Computed values

Ga1 Mn1 (Pm-3m) | DFT (PBEsol) (remark: not the ground state) | heat of formation 0.02 eV/atom